Computed values

## HfNb6C2N5 (Imm2), at 16 GPa
r²SCAN results
average volume per atom: 10.5 Å^3/atom

## Co2 Ge1 Ni1 (P4/mmm, No. 123)
MACE-MPA-0 (machine-learned potential) results
remark: doubtful: it relaxed to a cell whose proportions differ from the given one's by over 8%
bulk modulus: 195 GPa

## Au6 Si1 (P4/mmm, No. 123)
PET-OMat-S (machine-learned potential) results
bulk modulus: 124 GPa

## Li3 P1 Se4 (I-42m, No. 121)
PET-OMAD-S (machine-learned potential) results
bulk modulus: 29 GPa